With harmonic transition-state theory on r²SCAN+rVV10//rev-vdW-DF2, we obtain for the dissociation step NH(a) → H(a) + N(a) on CsCl-type RuSi(110) terminated by both Ru and Si (remark: the same calculation in rev-vdW-DF2 missed its lab check on barriers) a log10 of the forward rate coefficient in s⁻¹ at 200 °C of -1.2, a log10 of the forward rate coefficient in s⁻¹ at 300 °C of 1.4, a log10 of the forward rate coefficient in s⁻¹ at 400 °C of 3.2 and a log10 kb (s⁻¹ per site, unit coverages) at 300 °C of 5.8.

With HSE06 on r²SCAN geometries, we obtain for a Ga atom (bonded to 4 O; to 5 O without the defect; 2.17 Å from the defect) at an O vacancy holding one H (charge -1; as H on metal; the missing O was bonded to 3 Ga; nearest metals Ga at 1.8 Å, Ga at 1.9 Å, Ga at 2.2 Å, Ga at 3.3 Å and Ga at 3.9 Å) in amorphous In-Ga oxide (In:Ga = 1:5) (remark: such values missed their lab check; a learned potential made the glass; metals trap two of the electrons, and in HSE06 such forms are almost never as stable as charge +1) a NQCC C_Q for Ga-71 of 11.4 MHz.

With transition-state theory on HSE06-D3(BJ)//r²SCAN+rVV10, we obtain for the reaction C-H* + MoO2Cl2 → C-MoO2Cl* + HCl (ligand exchange on a hydrogen-ended surface) on diamond(111), with one H on each top C atom (0.88 nm² cell) (remark: not checked against measurements) a lg(r/s⁻¹) per free surface site, gas → TS, 1 Torr, 100 °C of -40.7, a lg(r/s⁻¹) per free surface site, gas → TS, 1 Torr, 200 °C of -31.7, a lg(r/s⁻¹) per free surface site, gas → TS, 1 Torr, 300 °C of -25.8 and a lg(r/s⁻¹) per free surface site, gas → TS, 1 Torr, 400 °C of -21.7.

With LAK on r²SCAN geometries, we obtain for a Ga atom (bonded to 4 O; 3.50 Å from the defect) at interstitial H (charge -1; as H on metal; nearest metals Zn at 1.7 Å, In at 1.9 Å, In at 3.4 Å, Zn at 3.5 Å and Ga at 3.5 Å) in a-InGaZnO4 (low density, 4.75 g/cc) (remark: such values missed their lab check; a learned potential made the glass; usually not the lowest form at this charge; includes a lasting rearrangement of the glass) a NQCC C_Q for Ga-71 of -14.5 MHz.

With DD-RSH-CAM, we obtain for a C-on-Ta substitution in LiNbO3-type LiTaO3 (remark: this method missed its lab check) a trap level Et − Ev (+3/-1) of 2.61 eV and a trap depth Ec − Et (+3/-1) of 4.01 eV.

With r²SCAN ΔSCF on HSE06 geometries, we obtain for an O atom (bonded to 2 In at 1.97 to 2.01 Å and 1 Zn at 1.98 Å; 3.7 Å from the defect's centre; 1.0 Å into the amorphous InGaZnO4 from the interface) at an O vacancy with added H (charge +2; spin moment 1 μB; 1.4 Å into the amorphous InGaZnO4 from the interface) in a stack of amorphous SiO2 on amorphous InGaZnO4 (remark: atoms' shifts narrowly missed their lab check; one small model of the interface; the mean of any spin-split line; includes a wider rearrangement of the stack; atoms move off their sites; the passivant doesn't stay bonded at the defect) an O 1s core-level shift (CLS) referenced to the same atom in the defect-free cell of 0.33 eV.

With r²SCAN-D4//ωB97X-D3(BJ), we obtain for the gas-phase dissociation Si(CH2Ph)(OMe)3 → Si(CH2Ph)(OMe)2 + OCH3 (remark: not checked against measurements) a bond dissociation energy D_0 of 4.88 eV.

Calculations on the gas-phase abstraction Ir(acac)(CO)2 + CH3 → Ir(CH3C(O)CHC(CH2)O)(CO)2 + CH4 (acac: acetylacetonate) with transition-state theory with Eckart tunneling on r²SCAN-D4//ωB97X-D3(BJ) (remark: not checked against measurements) yield a log10(k∞/cm³ molecule⁻¹ s⁻¹) at 100 °C of -15.3, a log10(k∞/cm³ molecule⁻¹ s⁻¹) at 200 °C of -14.9, a log10(k∞/cm³ molecule⁻¹ s⁻¹) at 300 °C of -14.5 and a log10(k∞/cm³ molecule⁻¹ s⁻¹) at 400 °C of -14.3.

With transition-state theory on ωB97M-V//r²SCAN+rVV10, we obtain for the reaction O-H* + RuCpEt(CO)2 → O-RuEt(CO)2* + CpH (RuCpEt(CO)2 = dicarbonyl(cyclopentadienyl)(ethyl)ruthenium) on amorphous HfO2 with 6.7 OH per nm² (1.19 nm² cell, gas at 10 Pa) (remark: r2SCAN+rVV10 missed its lab check on sticking probabilities; a higher saddle may lie on the way; one patch of a glass that a learned potential made) an Arrhenius Ea of the reaction from the adsorbed state at 250 °C of 1.64 eV, a lg(k/s⁻¹) for the reaction starting from the adsorbed state, 250 °C of -3.4, a common logarithm of the rate coefficient for the reverse process (per second) at 250 °C of 5.0 and a log10 of the reaction probability per impingement at T = 250 °C of -12.1.

With DFT (PBEsol), we obtain for Y-doped wurtzite Al0.75Sc0.25N with Y on 16.7% of cation sites ((0001) film, -3% epitaxial strain, one Al28Sc12Y8N48 SQS supercell) (remark: not checked against measurements) a lattice constant a of 3.257 Å and a unit-cell parameter c of 5.231 Å.

Calculations on an O atom (bonded to 2 In and 2 Zn; 3.71 Å from the defect) at interstitial H (charge -1; as H on metal; nearest metals Zn at 1.8 Å, In at 1.8 Å, In at 2.8 Å, Ga at 2.9 Å and In at 3.0 Å) in amorphous In-Ga-Zn oxide (In:Ga:Zn = 4:1:1) with LAK on r²SCAN geometries (remark: such values missed their lab check; a learned potential made the glass; usually not the lowest form at this charge) yield an oxygen-17 quadrupolar coupling C_Q of 2.56 MHz.

With rev-vdW-DF2, we obtain for N2H4 on NH-precovered Rh(111) (7.9 NH/nm²) (1.01 nm² of surface per periodic cell) (remark: the layer rearranges into a higher form than its reference, and a lower one may exist) a net adsorbate charge (Bader partitioning of the electron density) of 0.09 e, an adsorption-induced work function change of -0.25 eV and a highest harmonic wavenumber of the adsorbate of 3381 1/cm.

Calculations on the band of the rock of SiH3 bonded to Si (mixed with the motion of the slab's own bonds; 4 modes per cell) at the reacting site after the step Si2H6(g) → SiH3* + SiH3* (at the two atoms of one dimer (bare Si and bare Si)) on otherwise H-covered Si(001)-2×1 (2.4 nm² cell) with r²SCAN+rVV10 (remark: the product may have lower forms) yield an ω_harm (lowest mode of the band) of 514 1/cm and a maximum harmonic wavenumber among the band's modes of 530 1/cm.

With r²SCAN+rVV10, we obtain for monoclinic (P21/c) Hf0.5Zr0.5O2 with Sc on 6.25% of the cation sites and compensating vacancies on 1.56% of the O sites (clamped to the polar phase's (001) plane at 0% biaxial strain, in its own lowest orientation, one quasi-random Hf15Zr15Sc2O63 cell) an effective coordination number around Sc of 6.2, a mean Sc bond length of 2.128 Å, an effective coordination number around Hf of 6.7, a mean Hf bond length of 2.123 Å, an effective coordination number around Zr of 6.6 and a mean Zr bond length of 2.136 Å.

Calculations on the reaction [C4H9S]* + HfCl4 → Cl* + [C4H9S]HfCl3 at a full inhibitor layer of butanethiol (bound by BuSH + OH* → C4H9S* + H2O; 3.1 per nm²) on a-Ta2O5 (4.7 OH/nm²) (lateral cell area 1.27 nm², under 10 Pa of gas) with transition-state theory on optB88-vdW//r²SCAN+rVV10 (remark: not checked against measurements; a lower path may exist; from a constrained structure, not a true saddle; in the adsorbed product the ligand only bridges to the surface; one patch of a glass that a learned potential made; the product can fall back, so it assumes a further step that takes 1 s; the products lie above the transition state; the slab has a lower form; the top may be a constrained point on the way into the layer; with estimated vibrations) yield a log₁₀ of the net reaction rate per surface site (s⁻¹) at 150 °C, side reactions ignored of -5.4, a log₁₀ of the net reaction rate per surface site (s⁻¹) at 250 °C, side reactions ignored of -2.9 and a log₁₀ of the net reaction rate per surface site (s⁻¹) at 350 °C, side reactions ignored of -1.1.

Calculations on HCl-induced cleavage of the Si–H bond in a Si(OSiH3)3-H cluster representing native silicon oxide in water (3 additional explicit water molecules, 1 M preassociated etchant, direct pathway without adduct formation) with LC-ωPBE-D3(BJ)/SMD//B3LYP-D4 (remark: this method missed its lab check) yield an effective activation Gibbs energy at 25 °C (maximum rise above the lowest preceding minimum, reactants included) of 130.6 kJ/mol and a log₁₀(k_TST/s⁻¹) per bond (25 °C, [preassociated etchant] = 1 M) of -10.1.

With harmonic transition-state theory on rev-vdW-DF2, we obtain for the reaction IrO(cod)* → Ir(cod)* + O* on Ir(211) (cod: 1,5-cyclooctadiene) (remark: this method missed its lab check on barriers) a log10 of the forward rate coefficient in s⁻¹ at 200 °C of 9.8, a log10 of the forward rate coefficient in s⁻¹ at 300 °C of 10.4, a log10 of the forward rate coefficient in s⁻¹ at 400 °C of 10.9 and a log10 kb (s⁻¹ per site, unit coverages) at 300 °C of 3.5.

With r²SCAN ΔSCF on r²SCAN+rVV10 geometries, we obtain for a C atom (in C9H17N2Zr; bonded to 3 H and N; one of 4 alike) of reacted ZrCp(NMe2)3 (split into C9H17N2Zr (on O) and C2H6N (on Si)) on dried non-crystalline SiO2 with strained, surface-exposed Si and free OH at an areal density of 1.4 nm⁻² (adsorbate coverage of 0.69 per nm²) (remark: its lab check passed, but had no case like this; one small patch, and a learned potential made the glass; the surface is metastable, as it has a lower form; other products may be lower) an EB(C 1s) (adsorbate-free surface E_vac = 0, calibrated to one experimental line) of 290.79 eV.

Calculations on the pristine monoclinic ZrO2(-111) slab after adding 3.0 HCl per nm² as adsorbate (simulation cell with a 1.33 nm² cross-section parallel to the surface) with r²SCAN+rVV10 (remark: from a provisional projection) yield an average Cl–Zr ICOHP of added Cl bonded to 1 Zr of -3.54 eV and a mean ICOBI per Cl–Zr bond, added Cl with 1 Zr neighbours of 0.57.

Calculations on thermal ALD, film: RuAl, starting surface: RuAl(100), Al-terminated, pulse sequence: Ru(CO)5, Al(C2H5)3 (doses: 10 Pa for 2 s then 100 Pa for 10 s, with 5 s purges) with a mean-field microkinetic model on optB88-vdW//rev-vdW-DF2 (worse than guessing on published processes) (remark: this model missed its lab check; growth from the precursor alone may be false; the model has no sink for the precursor's carbon, so any that stays limits growth; no growth of RuAl, with solid C favoured; that may be false, as this functional puts deposition too far uphill) yield a net Al loading per cycle at T = 100 °C of 0.00 atoms/nm² and a net Ru loading per cycle at T = 100 °C of 0.00 atoms/nm².

Calculations on an H atom (neighbours Ga at 1.65 Å (which has 3 O), Ga at 1.97 Å (4 O); nearest O at 2.53 and 2.53 Å) at an O vacancy holding one H (charge 0; as H on metal; the missing O was bonded to 2 Ga and 1 Zn; nearest metals Ga at 1.8 Å, Zn at 2.0 Å, Ga at 2.2 Å, Ga at 2.6 Å and Ga at 2.8 Å) in amorphous GaZnO_x (Ga/Zn = 5/1) with HSE06 on r²SCAN geometries (remark: a learned potential made the glass; this form is never the stable one in HSE06) yield a s-projected atomic spin population (PAW sphere) of 0.029 electrons.

Calculations on vacancy-compensated Mg-doped Hf0.5Zr0.5O2 (monoclinic, P21/c) with 6.25% Mg on cation sites and 3.12% vacancies on O sites (+2% biaxial strain relative to the polar phase's (001) plane, lowest-energy orientation for this phase, one Hf15Zr15Mg2O62 SQS cell) with r²SCAN+rVV10 yield a density of 7.622 g cm⁻³ and an effective polar phonon wavenumber of 347 1/cm.

With binary-encounter-Bethe (BEB) theory on Hartree-Fock orbitals with an ωB97M-V threshold, we obtain for gaseous AlMe(OH)2 (name: dihydroxo(methyl)aluminium) (remark: not checked against measurements) a total ionisation cross section σ_ion for 12 eV electrons of 0.113 Å², a total ionisation cross section σ_ion for 15 eV electrons of 0.677 Å², a total ionisation cross section σ_ion for 20 eV electrons of 2.61 Å², a total ionisation cross section σ_ion for 30 eV electrons of 5.54 Å², a total ionisation cross section σ_ion for 50 eV electrons of 8.12 Å² and a total ionisation cross section σ_ion for 70 eV electrons of 8.84 Å².

Calculations on the first transition state in the aqueous cleavage of the Si-Si bond of Si(SiH3)2(OH)-SiH3 (a cluster model of silicon) by HF (1 further explicit water, etchant at 1 mol/L, associative path; at this point: Si-F forms and H transfer) with B3LYP-D4/C-PCM yield a length of the Si–Si bond to the leaving group of 2.339 Å, an imag. freq. (abs. value) of 202 1/cm, a Si-F distance (forming bond) of 2.235 Å and an angle of the bond being formed to the leaving-group bond of 79 °.